* Ta2Nb4AsP5 [Cm], neutral As interstitial, 36-atom cell, from the pure elements: optB86b-vdW (remark: doubtful: it includes the strain energy of another functional's geometry) defect formation energy 4.56 eV
* ordered Si0.5Ge0.5 [R3m], neutral Ge interstitial, 32-atom supercell, Ge-rich conditions: GGA-PBE (remark: doubtful) defect formation energy 3.33 eV
* O4SnV [Cmmm], neutral vanadium vacancy, vs. pure elements, 24 atoms/cell: GGA-PBEsol defect formation energy 7.34 eV
* ordered Sn0.25Ge0.5Si0.25O2 [P2], neutral Ge vacancy (site 2 of 2), vs. pure elements, 24 atoms/cell: PBE+D3 (remark: doubtful: it includes the strain energy of another functional's geometry) defect formation energy 10.14 eV
* 4H-ZnS [P63mc], neutral S vacancy (site 1 of 2), 32-atom cell, Zn-rich: GGA-PBEsol defect formation energy 2.10 eV
* ordered Zr0.25Ti0.75O2 [C222], neutral Ti interstitial, vs. pure elements, 36 atoms/cell: r²SCAN (remark: doubtful: it includes the strain energy of another functional's geometry) defect formation energy -0.79 eV
* Bi6TeSe5 [P3m1], neutral Se vacancy (site 2 of 5), 36-atom cell, from the pure elements: PBEsol+D3(BJ) (remark: doubtful: it includes the strain energy of another functional's geometry) defect formation energy 2.18 eV
* ordered Hf0.25Zr0.75O2 [I-42m], neutral F interstitial, vs. pure elements, 24 atoms/cell: GGA-PBEsol (remark: doubtful: it includes the strain energy of another functional's geometry) defect formation energy 0.24 eV